First-principles data

r²SCAN+rVV10 predicts that P6/mmm NdGa2(10-11) on P63/mmc LaSeF(10-12) has a closest atomic contact across the interface of 2.44 Å and an interface dipole potential of 1.10 eV. r²SCAN+rVV10 predicts that P4/nmm LaCuOS(001) covered by Pm-3m Fe4N(100) has a closest atomic contact across the interface of 2.34 Å and an interface dipole potential of 1.19 eV. r²SCAN+rVV10 gives Pm-3m LaAlO3(110) covered by R-3m Sb(0001) a closest atomic contact across the interface of 3.12 Å and an interface dipole potential of 0.04 eV. r²SCAN+rVV10 gives Cmcm SrSn(010) on F-43m SiC(110) a closest atomic contact across the interface of 2.50 Å and an interface dipole potential of -2.82 eV. r²SCAN+rVV10 gives Cmcm ZrSi2(010) on Pmc21 AlGaN2(100) [wurtzite (11-20)] a closest atomic contact across the interface of 2.16 Å and an interface dipole potential of -0.57 eV. r²SCAN+rVV10 gives P4mm BaTiO3(110) covered by Pnma ZrGe(110) a closest atomic contact across the interface of 2.05 Å and an interface dipole potential of 0.12 eV. r²SCAN+rVV10 predicts that Pnnm FeAs2(010) covered by Pm-3n Nb3Sn(110) has a closest atomic contact across the interface of 2.43 Å and an interface dipole potential of -1.25 eV. r²SCAN+rVV10 predicts that Pm-3m LaAlO3(110) covered by Im-3m W(110) has a closest atomic contact across the interface of 2.17 Å and an interface dipole potential of 1.53 eV. r²SCAN+rVV10 gives I-42d ZnSnAs2(100) on P-4m2 AlInAs2(001) [zincblende (100)], fit 3 a minimum atom–atom separation across the interface of 2.42 Å. r²SCAN+rVV10 gives Pm-3m TmMg(100) on R-3m SrCeN2(10-14) a closest atomic contact across the interface of 2.19 Å and an interface dipole potential of 1.35 eV. r²SCAN+rVV10 gives P-4m2 InGaAs2(001) [zincblende (100)] covered by Fm-3m ThN(100) a closest atomic contact across the interface of 2.28 Å and an interface dipole potential of -2.06 eV. r²SCAN+rVV10 predicts that Cc Ga2Se3(010) covered by P4/mmm TiAl(110) has a closest atomic contact across the interface of 2.54 Å and an interface dipole potential of -0.33 eV.